Simulation summary

compound  symmetry  case  experiment  functional  remark  result
SnSi2Ge3  Cm  (010) surface, 6.1 Å film, hydrogen-capped  -  PBEsol  -  ionization potential (IP) 4.65 eV
rocksalt hafnium(III) nitride  Fm-3m  neutral N vacancy (V_N), periodic cell with 32 atoms  -  r2SCAN  -  DOS within ~0.4 eV of EF 0.295 states/eV per atom
pyrite-type magnesium difluoride  -  O atom occupying a F lattice site (O_F), substituted fraction x = 1/16  -  revPBE  -  net spin magnetisation per cell 1 μ_B; maximum local spin moment 0.836 μ_B
orthorhombic N2NbTa  Pmm2  C atom occupying a N lattice site (C_N) (next to 4 Nb and 2 Ta), doped with 12.5% carbon  -  PBEsol  -  lattice parameter a 2.859 Å; lattice constant b 2.941 Å; c-axis lattice parameter 5.097 Å; average nearest-neighbor distance at the 6-coordinate dopant site 2.214 Å; relative change in volume per atom 0.576 %
trigonal CrFe4S8Ti3  P-3m1  -  -  PBE  -  DOS within ~0.4 eV of EF 0.742 states/eV per atom; degree of spin polarisation around EF -55.88 %; maximum local spin moment 2.668 μ_B
rocksalt indium monophosphide  -  (110) facet, 7.7 Å thick layer  bulk InP (phase not stated): band gap 1.35 eV (direct, approximate)  rSCAN  -  calculated VBM–CBM gap 0.00 eV
tetragonal protactinium dicarbide  I4/mmm  (001) facet, 12.2 Å thick layer  -  PBEsol  -  work function φ 4.66 eV
NbSiC2  P63mc  neutral Nb interstitial, 32-atom cell, from the pure elements  -  PBE  doubtful: it includes the strain energy of another functional's geometry  E_form 2.34 eV